First-principles data

r2SCAN run on amorphous In-Ga-Zn oxide (In:Ga:Zn = 1:1:2), Zn atom (bonded to 4 O; 3.38 Å from the defect) at an O vacancy holding one H (charge +1; as H on metal; the missing O was bonded to 1 Ga and 2 Zn; nearest metals Ga at 1.9 Å, Zn at 1.9 Å, Zn at 2.5 Å, Ga at 3.3 Å and Zn at 3.4 Å) (remark: such values missed their lab check; a learned potential made the glass) finished: C_Q(⁶⁷Zn) = 33.4 MHz, asymmetry parameter η of the electric field gradient tensor = 0.49
r2SCAN+rVV10 run on β-Si3N4(0001) (NH2: 6.0 nm⁻², NH: 6.0 nm⁻²), etch step (*N)2(*NH)Si(OH) + HF(g) + H2O(g) → (*N)2SiF(OH)···*NH2 + H2O(g) (HF adding across the Si-N back bond (to *NH), with H2O as the proton's relay), 1.50 nm² slab model (remark: this method missed its lab check on barriers; a better way to the gas may need less; a proton is already shared or passed in the adsorbed state) finished: effective barrier (largest energy rise from an earlier to a later state along the pathway, including desorption) = 2.01 eV
DLPNO-CCSD(T)/CBS//B3LYP-D4 plus ωB97M-V/SMD solvation run on cleavage of the Si-Si linkage in the Si cluster model SiH3-SiH3 by H2O in aqueous solution, no additional explicit waters, 1 M etchant, direct pathway without adduct formation (remark: this method missed its lab check; the change with temperature is unreliable) finished: base-10 logarithm of the per-bond Eyring rate (s⁻¹) in neat water at 80 °C = -15.4, base-10 logarithm of the per-bond Eyring rate (s⁻¹) in neat water at 160 °C = -10.9
r2SCAN run on 1.5×10²¹ cm⁻³ Pb-doped Si3Ge (P-4m2 host, Ge-site dopant fraction 12.5%), ordered alloy, periodically repeated neutral dopants, lattice constants fixed at the undoped r2SCAN values, no SOC (remark: the same calculation in HSE06 missed its lab check) finished: computed ΔE_g on doping (host-like band edges) = -0.205 eV
r2SCAN ΔSCF run on amorphous gallium zinc oxide with an atomic Ga:Zn ratio of 1:5, Ga atom (with a share of the trapped electrons; neighbours O at 1.83, 1.88 and 1.97 Å; nearest metal Ga at 2.42 Å; 1.53 Å from the defect) at an O vacancy (charge 0; the missing O was bonded to 2 Ga and 1 Zn; nearest metals Ga at 1.3 Å, Ga at 1.5 Å, Zn at 2.6 Å, Zn at 3.1 Å and Zn at 3.1 Å) (remark: not checked against measurements; a learned potential made the glass) finished: gallium 2p core-level binding energy minus its mean value in the film without defects = -0.47 eV
RPBE run on Ru substituting for Sc at the coincidence interface of Al3Sc(111) with Ti-terminated TiN(111), one solute atom per 0.87 nm², matched at 1:4 surface cells, rotated by 0°, TiN strained by -3.4% and -3.4% (remark: the same calculation in r2SCAN missed its lab check; an idealized interface, with no sites tried inside the TiN; the conductor would break within itself first) finished: Rice-Wang strengthening energy per solute atom (positive = strengthening, negative = embrittling), solute remaining on the TiN surface = 2.37 eV
HISS run on Ga_As near the Al2O3/As-terminated GaAs(001) interface, 3.4 Å into the GaAs from interface 2, the lower As-terminated (001) face of GaAs against Al2O3, at a site bonded to 4 Ga (remark: one site in one model; the same calculation in HSE06 missed its lab check) finished: -1/-2 CTL relative to the GaAs VBM = 0.99 eV
rev-vdW-DF2 run on monolayer HfSe2 on a polar monolayer of CuBiP2Se6, √3×√3 on 1×1 cells, rotated by 30°, the polar layer strained to fit, as the polar layer's dipole switches from away from HfSe2 to toward it (remark: not checked against measurements) finished: ESP step change (top-side vacuum minus bottom-side vacuum) = 0.623 V, shift in CB offset, HfSe2 edge minus polar-layer edge = -0.346 eV, change in the average electrostatic potential at the HfSe2 atoms relative to that at the polar-layer atoms = 0.311 V
r2SCAN+rVV10 run on α-cristobalite SiO2(101) slab bearing 4.9 single silanols (≡Si-OH) per square nanometer of surface, band of the Si-O stretch of O bonded to Si and Sn (mixed with the Sn-O stretch of O bonded to Si and Sn; one mode per cell) at the reacting site after the step O-SiMe3* + Sn(NMe2)4 → O-Sn(NMe2)3* + SiMe3(NMe2) (earlier: SiMe3(NMe2) binds at O-H and loses NMe2 as HNMe2), A_cell = 1.6 nm² (remark: the product may have lower forms) finished: avg. bond length (stretching bonds) = 1.599 angstrom, axial component of the bond's Cartesian interatomic force constant = 29.0 eV/Å², contribution of the assigned motion to the band = 65 %
r2SCAN run on Pt2Si [I4/mmm, tetragonal], under (011)[100] shear, all other stress components relaxed finished: d_min(Pt–Si) at peak stress (neighbor pairs of the unstrained lattice) = 2.4 angstrom, d_max(Pt–Si) at peak stress over pairs that are neighbors at zero strain = 2.56 angstrom, minimum Pt–Pt distance at maximum stress among atoms that are neighbors in the unstrained crystal = 2.71 angstrom, largest separation of initially neighboring platinum atoms at the highest stress reached = 3.00 angstrom
a collision-limit estimate on r2SCAN-D4//PBE0-D3(BJ) run on gas-phase reaction LaCp2(OiPr) → LaCp2 + OiPr (remark: not checked against measurements) finished: upper-bound log10 k(p→∞) at 200 °C, with k in s⁻¹ = -31.0, upper-bound log10 k(p→∞) at 300 °C, with k in s⁻¹ = -22.2, upper-bound log10 k(p→∞) at 400 °C, with k in s⁻¹ = -16.0
r2SCAN on r2SCAN+rVV10 geometries run on unsupported (101) nanosheet comprising 6 cationic layers of t-Hf0.5Zr0.5O2 (P42/nmc), indexing cell 3.6 × 3.6 × 5.2 Å, Hf–Zr alternating-plane order, bare faces, 2 Ga-for-Hf and 1 O vacancy per 45 Å² cell, dopants in the second cation layer from the surface (remark: not checked against measurements; the doped film is only metastable) finished: energy of solution per Ga ion, β-Ga2O3 taken up, monoclinic HfO2 given off = 0.481 eV per Ga, doping-induced change in the vacuum level difference (dopant-side surface minus opposite surface) = -0.79 eV
harmonic transition-state theory on r2SCAN+rVV10//rev-vdW-DF2 run on reaction Ti(CH3)(Cp)* → Ti(CH3)* + (Cp)* on Si/Ti-terminated C54-TiSi2(131) (axes a < b < c) (remark: the same calculation in rev-vdW-DF2 missed its lab check on barriers; the saddle has no imaginary mode on a rigid slab; the surface itself rearranges; the barrier may be too low, as DFT didn't follow the whole path; a much lower path may exist; DFT didn't follow the whole path) finished: 200 °C forward rate constant, log10(k/s⁻¹) = -6.8, 300 °C forward rate constant, log10(k/s⁻¹) = -3.4, 400 °C forward rate constant, log10(k/s⁻¹) = -1.0, log₁₀(k_−1/s⁻¹), reverse step, per site with θ = 1 for each reacting adsorbate, T = 300 °C = 4.7
HSE06 run on rutile MgF2 [P42/mnm], Mn on Mg's site, with the pure elements as reservoirs (remark: a hybrid suits this metal reservoir poorly; not checked against measurements) finished: E_form (E_F at midgap) = 1.98 eV, ground-state defect charge for E_F − E_V = E_g/2 = 0.00 e, defect formation energy of the +2 charge state for E_F at the valence band edge = -2.85 eV, defect formation energy of the +1 charge state for E_F at the valence band edge = -1.53 eV, defect formation energy of the 0 charge state for E_F at the valence band edge = 1.98 eV
r2SCAN run on MgZnO2 (Pmc21) with Al on 12.5% of the Zn sites (2.6×10²¹ cm⁻³), ordered alloy, periodic array of neutral dopants, at the undoped r2SCAN lattice, no spin-orbit coupling (remark: the same calculation in HSE06 missed its lab check) finished: rigid-band optical effective mass of the undoped host along the a axis at the same electron density = 0.591 m_e, m*_opt along b (rigid-band model of the undoped host at the same electron density) = 0.612 m_e, conductivity effective mass along c (pristine host, rigid-band model, same electron density) = 0.599 m_e
PBEsol on HSE06 geometries run on HfO2 [Pca21], C on O's site next to Si on Hf's site, charge -1, spin 1/2, on the O site with 4 Hf at a mean 2.18 Å, about C1 symmetry, nucleus: Hf with 6 O at 2.04 to 2.35 Å and 1 C at 2.33 Å, 2.33 Å from the atom with the most spin (remark: this charge is never the stable one; the electron may be partly the host's own; the isotropic part lacks core polarization) finished: isotropic hyperfine coupling constant of ¹⁷⁷Hf = 62.8 MHz, ¹⁷⁷Hf anisotropic hyperfine parameter b (A∥ = a + 2b) = 9.86 MHz
ωB97X-D3(BJ) run on gaseous Co(C2Me2)(CO)2(NO), name: (2-butyne)dicarbonyl(nitrosyl)cobalt finished: net atomic charge of cobalt in the Hirshfeld scheme = 0.03 e, Hirshfeld charge on the 2-butyne ligand = 0.13 e, sum of the C and O Hirshfeld charges in each carbonyl ligand = 0.00 e, Hirshfeld population charge on the nitrosyl ligand = -0.16 e
ωB97X-D3(BJ) run on gaseous Sc(NEtMe)2(OH), name: bis(ethylmethylamido)(hydroxo)scandium finished: zero-point energy correction = 6.343 eV
HSE06 at r2SCAN's lattice run on α-SnO, N–H complex (N_O–H_i), net charge 0, C1 with pseudo-Cs symmetry finished: N–H bond length at the defect = 1.022 angstrom
LAK on r2SCAN geometries run on amorphous Ga2O3, O atom (bonded to 3 Ga; 2.75 Å from the defect) at interstitial H (charge +1; as a hydroxyl; nearest metals Ga at 2.4 Å, Ga at 2.7 Å, Ga at 3.1 Å, Ga at 3.3 Å and Ga at 3.3 Å) (remark: such values missed their lab check; a learned potential made the glass) finished: C_Q(¹⁷O) = 5.77 MHz
ωB97X-D3(BJ) run on Al(CH3)2(OH)···H2O precursor complex on the gas-phase protolysis pathway to Al(CH3)(OH)2 + CH4, S = 0 finished: S − S(separated reactants) at 298 K and 1 bar = -140.7 J/(mol K), net charge of the first reactant fragment from Hirshfeld population analysis = -0.24 e
HSE06 on r2SCAN geometries run on BAs [F-43m, cubic], C_As substitutional defect at a 30° Shockley partial with B core, Burgers vector 1/6⟨112⟩, line along ⟨110⟩, glide plane (111), core structure: glide set, with its core atoms paired along the line, one defect per 13.5 Å of line (remark: the same calculation in r2SCAN missed its lab check in Si; includes the potential of a charged line, which depends on the cell) finished: defect–dislocation interaction energy, attraction counted as positive, Fermi energy 0.12 eV above the valence band edge = 0.41 eV, defect–dislocation interaction energy, attraction counted as positive, Fermi energy 1.16 eV above the valence band edge = 0.41 eV
LAK ΔSCF on r2SCAN geometries run on amorphous indium gallium oxide with an atomic In:Ga ratio of 3:1, O atom (neighbours Ga at 1.97 Å (which has 5 O), Ga at 2.05 Å (6 O), In at 2.33 Å (6 O), In at 2.33 Å (6 O)), melt-quench model no. 6, without defects (remark: not checked against measurements; a learned potential made the glass) finished: oxygen 1s core-level binding energy minus its mean value in the film without defects = -0.44 eV
ωB97M-V//ωB97X-D3(BJ) run on gas-phase dissociative ionization e⁻ + W(CO)4(NCMe) → W(CO)4 + MeCN⁺ + 2 e⁻, NCMe: acetonitrile (remark: not checked against measurements) finished: thermochemical reaction threshold ΔE(0 K) = 13.53 eV
PBEsol run on layered hexagonal (held flat) AlN with Mg on 25% of the cation sites and Zr on 25% of the cation sites, with the dopants filling whole columns along c, no applied stress or strain, modeled with an Al24Mg12Zr12N48 cell (remark: not checked against measurements) finished: a-axis length = 3.466 angstrom, unit-cell dimension along the c axis = 4.423 angstrom
RPBE run on Br at the Cu(111)/β-Si3N4(0001) coincidence interface, 0.50 nm² of interface per solute atom, surface cell ratio 9:1, relative rotation 0°, residual Si3N4 strain -0.3% / -0.3% (remark: the same calculation in r2SCAN missed its lab check; an idealized interface, with no sites tried inside the Si3N4; the conductor would break within itself first; the fracture surfaces are metastable; includes a transfer of charge that parted faces wouldn't have) finished: Rice-Wang strengthening energy per solute atom (positive = strengthening, negative = embrittling), solute remaining on the Si3N4 surface = -1.95 eV
transition-state theory on rev-vdW-DF2 with r2SCAN+rVV10's prefactor run on single Zr atom adsorbed on monolayer WS2 (remark: the same calculation in r2SCAN+rVV10 missed its lab check on barriers; a closer site of lower spin may have been missed; the adatom is metastable, as it's lower once it enters or rearranges the surface) finished: rate constant k_hop(25 °C) per path, easiest direction = 1300 s⁻¹, rate constant k_hop(100 °C) per path, easiest direction = 130000 s⁻¹, rate constant k_hop(250 °C) per path, easiest direction = 2.4e+07 s⁻¹, rate constant k_hop(400 °C) per path, easiest direction = 4.4e+08 s⁻¹
r2SCAN run on amorphous In2O3, O atom (bonded to 4 In; 3.78 Å from the defect) at two interstitial H from a split H2 (charge 0; as one H on metal and a hydroxyl; the metals nearest to either H are In at 1.7 Å, In at 2.7 Å, In at 2.8 Å, In at 2.9 Å and In at 3.2 Å) (remark: such values missed their lab check; a learned potential made the glass; includes a lasting rearrangement of the glass) finished: C_Q(¹⁷O) = 1.21 MHz, asymmetry parameter η of the electric field gradient tensor = 0.05
r2SCAN+rVV10 + transition-state theory with a kT/h prefactor run on regular aluminum–oxygen bond near the interface of Al2O3 on silicon(001), 1.8 Å into the amorphous Al2O3 from interface 1, the upper (001) face of Si against Al2O3, total charge 0, reaction: Al-O + H2 → Al-H + H-O (remark: one path at one site in one model; not checked against measurements) finished: base-10 logarithm of the zero-point-corrected forward rate in s⁻¹ at 125 °C = -6.1, base-10 logarithm of the zero-point-corrected forward rate in s⁻¹ at 400 °C = 1.9, log10 k_−1 (k_−1 in s⁻¹, reverse step, ZPE-corrected) at 125 °C = 8.2, log10 k_−1 (k_−1 in s⁻¹, reverse step, ZPE-corrected) at 400 °C = 10.4
r2SCAN run on Al3Ni2 [P-3m1, trigonal], freestanding 0.2-nm-thick (11-20)-oriented thin film, 1 atom thick, at 300 K, current in the [0001] direction (remark: not checked against measurements) finished: ballistic Landauer conductance per width = 3.48 G₀/nm, conductance per unit cross-section in the ballistic limit = 1.35 ×10¹⁵ S/m², Sharvin conductance per unit area relative to the bulk value = 3.15, conductivity normalised by its bulk value at the same constant τ = 2.43
HSE06 on r2SCAN+rVV10 geometries run on rock-salt ZnO co-doped with 4.17 at.% Li and 4.17 at.% B (cation basis), 0 GPa, Zn44Li2B2O48 quasirandom supercell, single configuration (remark: the same calculation in r2SCAN+rVV10 missed its lab check) finished: energy above the wurtzite phase = 252.3 meV per formula unit
r2SCAN+rVV10 run on Ca and Ge co-doped wurtzite GaN (4.17% and 4.17% of cation sites, respectively), 0 GPa, Ga44Ca2Ge2N48 quasirandom supercell, single configuration (remark: this method missed its lab check) finished: ε_∞ perpendicular to c = 5.44, ε_∞ parallel to c = 5.58